| Crystal | Symmetry | Case | Theory | Remark | Result | experimental value |
|---|---|---|---|---|---|---|
| CeRh6Si4 | P-6m2 | - | r²SCAN | the magnetic order is undecided | magnetic moment per atom 0.00 μB/atom | - |
| TlPaO4 | R-3m | - | PBEsol, harmonic | - | softest optical mode frequency at q = 0 in GGA-PBEsol (negative if unstable) 75 cm-1; ω_max(Γ) (PBEsol, no NAC) 523 cm-1; PBEsol frequency of the softest cell-doubling mode (negative values denote imaginary modes) 51 cm-1; PBEsol frequency of the most unstable phonon mode (negative, or 0 if no mode is unstable) 0 cm-1; highest phonon frequency calculated with PBEsol 671 cm-1; average phonon frequency (PBEsol) 281 cm-1 | - |
| LiTiRhSn intermetallic | F-43m, cubic | - | r²SCAN | - | mean atomic volume 15.3 Å³/atom | - |
| monazite-type lanthanum arsenate | P21/c, monoclinic | - | r²SCAN | - | static k value 13.3 | - |
| lanthanum rhodium aluminum silicide (LaRhAlSi) | Cmcm, orthorhombic | - | r²SCAN | - | magnetic moment per atom 0.00 μB/atom | - |
| PbZnGeO4 | Cc | - | r²SCAN | - | mean atomic volume 15.2 Å³/atom | - |
| Li7N2H | P-6m2, hexagonal | - | r²SCAN | - | zero-field quadrupolar resonance frequency ν_NQR for Li-7 0.342 MHz; ⁷Li quadrupolar coupling constant 0.685 MHz | - |
| SnGeSe3 | Cmc21, orthorhombic | - | r2SCAN+rVV10 | - | theoretical density 4.92 g/cm³; E_hull (compound itself excluded from the hull) 70 meV/atom; cohesive energy E_c 3.43 eV per atom | - |
| Ag2Se | Cmcm | - | r2SCAN+rVV10 | - | theoretical density 8.02 g/cm³; cohesive energy E_c 3.11 eV per atom | Ag2Se (P212121): cohesive energy = 2.91 eV per atom (heats of formation); Ag2Se (orthorhombic, P212121): density = 8.2 g/cm³ |
| InGeTe3 | R-3, rhombohedral | - | r2SCAN+rVV10 | - | largest principal effective mass of holes 1.01 m_0; separation ΔE between the top valence band and the next lower band at the hole band edge 0.43 eV; minimum energy separation to the next conduction band for states near the CBM 0.38 eV; closest approach in energy of the top valence band to the next lower band around the VBM 0.00 eV; average in-plane m_e* 0.18 m_0 | - |
| Na13Sn3Te2 | I4/mmm | - | r²SCAN | - | magnetic moment per atom 0.00 μB/atom | - |
| barium lead fluoride (BaPb2F6) | Immm, orthorhombic | - | HSE | - | static k value 39.6 | - |
| CsHfIO6 | P2/c | - | r2SCAN+rVV10 | without LO-TO splitting | ω_max(Γ) 897 cm-1 | - |
| TeSe2 | P-3m1 | - | optB86b-vdW | - | formation energy from the elements -0.02 eV per atom | - |
| PtAu2 intermetallic | I4/mmm, tetragonal | element: Au | PBEsol, harmonic | - | one-dimensional root mean square displacement of gold atoms at 298 K (PBEsol) 0.080 angstrom | - |
| BaMgPt intermetallic | Pnma, orthorhombic | - | DFT-LDA | - | mean atomic volume 24.4 Å³/atom | - |
| TiPdSb | F-43m | compare: mixture | PBEsol against the same mixture | - | formation energy with respect to competing phases (PBEsol) 97 meV/atom | - |
| cubic K2LiAlF6 | - | - | r²SCAN | - | theoretical density 3.15 g/cm³; E_hull (compound itself excluded from the hull) -42 meV/atom; cohesive energy E_c 4.71 eV per atom | K2LiAlF6 (high-temperature form, P3m1): density = 2.998 g/cm³ (single crystal, X-ray density, X-ray diffraction) |
| PdCuBe2 intermetallic | Fm-3m, cubic | - | anisotropic Eliashberg theory in PBEsol | - | superconducting transition temperature from anisotropic Eliashberg theory 1.0 K | - |
| calcium nickel germanide (Ca4Ni7Ge6) | Im-3m, cubic | - | r²SCAN | - | formation energy from the elements -0.44 eV per atom | - |
| scandium niobium nickel phosphide (ScNbNi2P2) | P21/m, monoclinic | - | r²SCAN | - | formation energy from the elements -1.08 eV per atom | - |
| vanadium rhodium silicide (VRhSi) | Pnma, orthorhombic | - | time-dependent LDA | - | main peak position of the TDDFT energy-loss function 22.5 eV | - |
| Mo2TeSe3 | P3m1 | - | r²SCAN | - | largest principal effective mass of holes 8.16 m_0; separation ΔE between the top valence band and the next lower band at the hole band edge 0.82 eV; minimum energy separation to the next conduction band for states near the CBM 0.44 eV; closest approach in energy of the top valence band to the next lower band around the VBM 0.38 eV; average in-plane hole effective mass (r2SCAN) 0.98 m_0 | - |
| AuReO4 | Cmcm | - | HSE | - | calculated band-gap energy 3.14 eV | - |